{"formula": "BaCaNb2O6", "sg": "P4/mmm", "case": "+2.25% uniaxial strain along [100]", "xc": "optB88-vdW", "DOS near EF (about ±0.2 eV) [states/eV per atom]": 0.249}
{"formula": "Al2N7Sc3Y2", "sg": "R3m", "case": "-0.5% biaxial strain in the (0001) plane", "xc": "DFT-PBEsol", "unit-cell edge length a [Å]": 3.155, "unit-cell parameter c [Å]": 54.37, "D_calc [g cm⁻³]": 4.939, "nearest-neighbor distance averaged over all atoms [Å]": 2.213, "distance from yttrium to the closest atom in its first coordination shell [Å]": 2.334, "maximum distance from Y to its first-shell neighbors [Å]": 2.339}